DFT results

F3V [#227] | a test of r²SCAN+U+rVV10's magnetic order (no splitting calculated) | mean altermagnetic splitting in HSE06: 0.000 eV
F5MoSn [#15] | a study of an altermagnet's splitting in HSE06 (with r²SCAN+U's k-mesh correction) | mean altermagnetic splitting in HSE06: 0.028 eV
CdF5Ni [#15] | a study of an altermagnet's splitting in HSE06 (with r²SCAN+U's k-mesh correction) (remark: from a coarse k-mesh) | mean altermagnetic splitting in HSE06: 0.027 eV
CrO2 [#122] | a test of r²SCAN's magnetic order (no splitting calculated) | mean altermagnetic splitting in HSE06: 0.000 eV
Ca3Cu2O4Cl2 [I4/mmm] | a test of r²SCAN's magnetic order (no splitting calculated) | mean altermagnetic splitting in HSE06: 0.000 eV
LaLiO6Tc2 [#26] | a study of an altermagnet's splitting in HSE06 (with PBEsol's k-mesh correction) (remark: from a coarse k-mesh) | mean altermagnetic splitting in HSE06: 0.022 eV
CsF6SnV [#74] | a test of r²SCAN+U's magnetic order (no splitting calculated) | mean altermagnetic splitting in HSE06: 0.000 eV
Cl2Mn [#136] | a study of an altermagnet's splitting in HSE06 (with r²SCAN+U's k-mesh correction) | mean altermagnetic splitting in HSE06: 0.122 eV
MnNbS3 [#155] | a study of an altermagnet's splitting in HSE06 (with r²SCAN+rVV10's k-mesh correction) | mean altermagnetic splitting in HSE06: 0.054 eV
BaCu3O4 [#65] | a test of r²SCAN's magnetic order (no splitting calculated) | mean altermagnetic splitting in HSE06: 0.000 eV
Dy2CoCrO6 [P21/c] | HSE (remark: from a coarse k-mesh) | mean altermagnetic splitting in HSE06: 0.026 eV
F3Fe [#20] | a study of an altermagnet's splitting in HSE06 (with r²SCAN+U's k-mesh correction) | mean altermagnetic splitting in HSE06: 0.034 eV
CuIMnTe [#24] | a study of an altermagnet's splitting in HSE06 (with r²SCAN's k-mesh correction) (remark: from a coarse k-mesh) | mean altermagnetic splitting in HSE06: 0.094 eV
Fe2O(AsO4) [C2/c] | a study of an altermagnet's splitting in HSE06 (with r²SCAN+U's k-mesh correction) (remark: from a coarse k-mesh) | mean altermagnetic splitting in HSE06: 0.135 eV
CuF2H2NiO2 [#43] | a study of an altermagnet's splitting in HSE06 (with r²SCAN's k-mesh correction) (remark: from a coarse k-mesh) | mean altermagnetic splitting in HSE06: 0.048 eV
H2NiO2 [#31] | a study of an altermagnet's splitting in HSE06 (with r²SCAN's k-mesh correction) (remark: from a coarse k-mesh) | mean altermagnetic splitting in HSE06: 0.078 eV